Simulation summary

ScMnRhPt [F-43m, no. 216] | r2SCAN | scandium 3d occupation number per atom 1.8 | occupied Sc 3d band center relative to the Fermi level -3.16 eV | manganese 3d occupation number per atom 5.4 | occupied Mn 3d band center relative to the Fermi level -3.30 eV | rhodium 4d occupation number per atom 8.5 | occupied Rh 4d band center relative to the Fermi level -2.74 eV
ScPd4 [Imma, no. 74] | r2SCAN | principal EFG component V_zz at the Sc site 0.73 ×10²¹ V/m² | η_Q(Sc) 0.23 | magnitude of the Sc quadrupole coupling constant 3.89 MHz | highest NQR transition frequency for Sc 0.829 MHz
NaCuSnCl6 [P-31c, no. 163] | r2SCAN+rVV10 | minimum Sn–Cl interatomic distance 2.46 Å | minimum Cu–Cl interatomic distance 2.50 Å | minimum Na–Cl interatomic distance 2.78 Å
V2Co3Ni3 [Pmmm, no. 47] | r2SCAN | elastic constant C11 309 GPa | elastic constant C12 151 GPa | elastic constant C13 146 GPa | elastic constant C22 339 GPa | elastic constant C23 150 GPa | elastic constant C33 267 GPa
YPdAl [P21/m, no. 11] | r2SCAN | DOS at E_F 0.51 per eV per atom
CuZn2GaS4 [I-42m] | r2SCAN | in-plane (ab) electron effective mass 0.20 mₑ | effective mass of electrons along the crystallographic c axis 0.20 mₑ
Ca2Ru2BP2 [C2/m] | r2SCAN | average volume per atom 17.8 Å^3/atom
Cm2SiAt2 [P-3m1, no. 164] | r2SCAN+rVV10 | ε″ (interband, 0.5 eV) 7.8 | ε″ (interband, 0.75 eV) 4.9 | ε″ (interband, 1 eV) 5.2 | ε″ (interband, 1.25 eV) 7.3 | ε″ (interband, 1.5 eV) 5.4 | ε″ (interband, 2 eV) 3.6
Fe4Ir5Zn [P4/mmm, no. 123] | r2SCAN | heat of formation -0.21 eV atom⁻¹
Sc2Ru3Zn [R-3m, no. 166] | r2SCAN | DOS at E_F 0.61 per eV per atom
MgTiCoPt [F-43m] | r2SCAN | titanium 3d occupation number per atom 3.0 | occupied Ti 3d band center relative to the Fermi level -2.31 eV | cobalt 3d occupation number per atom 7.9 | occupied Co 3d band center relative to the Fermi level -2.09 eV | platinum 5d occupation number per atom 9.1 | occupied Pt 5d band center relative to the Fermi level -4.20 eV
Sc2ZrGa [P4/mmm, no. 123] | r2SCAN | R(450 nm) 49 % | R(550 nm) 51 % | R(633 nm) 55 % | R(650 nm) 55 %